{"compound": "RuMo4V5", "space_group": "P4/mmm", "method": "r²SCAN", "position of the reflectivity dip [nm]": 420, "dip reflectance [%]": 57}
{"compound": "ordered Zr0.5Ti0.5W2", "space_group": "F-43m", "method": "r²SCAN", "position of the reflectivity dip [nm]": 420, "dip reflectance [%]": 51}